Computed values

rhombohedral LaAgSeTe [R3m] by HSE06@PBE -> theoretical band gap 2.45 eV